{"formula": "TiN(111) terminated by a full O overlayer where the next N plane would sit, with one H per three O", "case": "reaction O-H* + HfCpCl3 → O-HfCl3* + CpH (HfCpCl3 = trichloro(cyclopentadienyl)hafnium), lateral cell area: 0.93 nm²", "xc": "RPBE//r2SCAN+rVV10", "remark": "not checked against measurements", "ΔE_rxn (separated reactants → adsorbed products) [eV]": -0.06, "E(separated products) − E(separated reactants) [eV]": -0.29, "product desorption energy [eV]": -0.23}
{"formula": "elementary step CH3NH2* → CH2NH2* + H* at the Al/Ir-terminated (110) surface of IrAl", "xc": "RPBE//rev-vdW-DF2", "remark": "not checked against measurements", "reaction energy with each species adsorbed separately [eV]": -0.01}
{"formula": "reaction SiOC(CH3)(CHC(CH3)(O))* → acac* + Si* on Ru/Si-terminated CsCl-type RuSi(110)", "case": "acac: acetylacetonate", "xc": "RPBE//rev-vdW-DF2", "remark": "not checked against measurements", "reaction energy with each species adsorbed separately [eV]": 0.87}
{"formula": "the reaction Al(N(CH3)2)(CH3)* → Al(N(CH3)2)* + CH3* on Al-terminated Al3Ta(110)", "xc": "rev-vdW-DF2", "remark": "this method puts whole depositions too far uphill", "reaction energy with each species adsorbed separately [eV]": 0.83}
{"formula": "pristine Cu(111)", "case": "reaction [C4H9S]* + HfI4 → I* + [C4H9S]HfI3 at a full inhibitor layer of butanethiol (bound by BuSH → C4H9S* + ½ H2; 6.1 per nm²), less one molecule per cell,, lateral cell area: 1.48 nm²", "xc": "r2SCAN+rVV10", "remark": "not checked against measurements; the separated products may be too high", "E(separated products) − E(separated reactants) [eV]": -0.04}
{"formula": "β-Si3N4(0001) surface terminated with 6.0 Si-H and 6.0 NH groups per nm²", "case": "reaction Si-H* + aniline → Si-NHPh* + H2, lateral cell area: 1.50 nm²", "xc": "HSE06-D3(BJ)//r2SCAN+rVV10", "remark": "not checked against measurements", "ΔE_rxn (separated reactants → adsorbed products) [eV]": -0.79, "E(separated products) − E(separated reactants) [eV]": -0.67, "product desorption energy [eV]": 0.11}
{"formula": "SiH2CH3(ads) → CH3(ads) + SiH2(ads) on ScSi(010) (Sc/Si termination, cell axes c < a < b)", "xc": "optB88-vdW//rev-vdW-DF2", "remark": "not checked against measurements; the program warned about an electronic state", "reaction energy with each species adsorbed separately [eV]": 0.09}
{"formula": "the reaction cyclo[CCCH2CH2CCHCHCH2]* + O* → cyclo[CCCH2CHCCHCHCH2]* + OH* on Rh(211)", "xc": "optB88-vdW//rev-vdW-DF2", "remark": "not checked against measurements", "reaction energy with each species adsorbed separately [eV]": -0.19}
{"formula": "surface step Al(acac)Cl2(ads) → Al(acac)Cl(ads) + Cl(ads) on CoAl(110) (Al/Co termination)", "case": "acac: acetylacetonate", "xc": "rev-vdW-DF2", "remark": "this method puts whole depositions too far uphill; the program warned about an electronic state", "reaction energy with each species adsorbed separately [eV]": -0.17}
{"formula": "otherwise H-covered Si(001)-2×1, calculated in a cell of four dimers", "case": "reaction Cl* + H* → HCl(g) (recombinative desorption) at the two atoms of one dimer (Si-Cl and Si-H), 1.18 nm² slab cell", "xc": "RPBE//r2SCAN+rVV10", "remark": "not checked against measurements", "reaction energy to the separated products [eV]": 2.50}
{"formula": "otherwise H-covered diamond(111)", "case": "reaction CH3* → CH2* + H* (decomposition of an adsorbed fragment; the group's H moves to a surface C atom that is two bonds from its site) at two neighbouring top atoms (C-CH3 and bare C), periodic cell with a 0.88 nm² cross section", "xc": "rev-vdW-DF2//r2SCAN+rVV10", "remark": "not checked against measurements", "reaction energy [eV]": 0.07}
{"formula": "Langmuir–Hinshelwood step MoBr* + H* → Mo* + HBr* on Si-terminated Mo3Si(110)", "xc": "r2SCAN+rVV10//rev-vdW-DF2", "remark": "this method puts whole depositions too far uphill", "reaction energy with each species adsorbed separately [eV]": 1.97}